Calculated properties

| compound | space group | method | result |
|---|---|---|---|
| LuNiP | P6_3/mmc | r2SCAN meta-GGA | crystal density 9.23 g/cm^3; decomposition energy ΔEd (compound minus competing phases) -71 meV/atom; cohesive energy 5.41 eV atom⁻¹; DOS at the Fermi level 0.38 per eV per atom |
| IrBe2 | Pnma | DFT (PBE) | E_form -0.56 eV atom⁻¹ |